Computed values

HSE06 on r2SCAN geometries run on heavily silicon-doped InAlP₂ (P-4m2) with 12.5% aluminum-site substitution (1.4×10²¹ cm⁻³), ordered alloy, periodic array of neutral dopants, at the undoped r2SCAN lattice, no spin-orbit coupling (remark: this method missed its lab check) finished: calculated change in the band gap on doping (between the host-like band edges) = -0.064 eV